First-principles data

| crystal | space group | functional | wavelength of the reflectance dip [nm] | reflectance R(λ_dip) [%] |
|---|---|---|---|---|
| LaPdP | P6₃/mmc | r2SCAN | 420 | 37 |
| LaIr4Zn | P-6m2 | r2SCAN | 430 | 50 |
| La4MgAg3 | Pmmm | r2SCAN | 600 | 53 |
| Mg3Ag4Ga | R-3m | r2SCAN | 690 | 59 |
| Y₈CTe₄S₃ | R3̄m | r2SCAN | 400 | 24 |
| Sr₂Au₄SnSb₃ | P4̄m2 | r2SCAN+rVV10 | 690 | 45 |
| CaLa₂P₂ | P4/mbm | r2SCAN+rVV10 | 570 | 32 |
| Pt₂ZnAl | P4/mmm | r2SCAN | 500 | 42 |